crystal, space group, functional, remark, result
SrV2PdSe8, P-3, PBEsol, -, shear modulus (Hill average) 14.43 GPa; Young's modulus (Hill average) 38.86 GPa; elastic constant C11 59.09 GPa; elastic constant C12 33.78 GPa; elastic constant C13 33.57 GPa
SrCa4Bi2O2, Pmm2, MACE-MPA-0 (machine-learned potential), -, shear modulus (Hill average) 27.45 GPa; Young's modulus (Hill average) 68.43 GPa; highest zone-centre vibration of the computed cell 390.6 cm⁻¹; energy of mixing from Sr5Bi2O2 and Ca5Bi2O2 in the P4/mmm structure 5.629 meV/atom; Poisson's ratio (Hill average) 0.246; longitudinal speed of sound in a polycrystal 4.063 km/s
Hf2GaN, P63/mmc, PET-OMat-S (machine-learned potential), -, shear modulus (Hill average) 94.31 GPa; Young's modulus (Hill average) 235.0 GPa; elastic constant C11 271.4 GPa; elastic constant C12 84.58 GPa; elastic constant C13 107.1 GPa; elastic constant C33 246.1 GPa
Cd3HgMn2Te6, P3m1, PBEsol, not the ground state, shear modulus (Hill average) 12.88 GPa; Young's modulus (Hill average) 35.06 GPa; elastic constant C11 64.31 GPa; elastic constant C12 35.18 GPa; elastic constant C13 29.08 GPa; elastic constant C33 63.76 GPa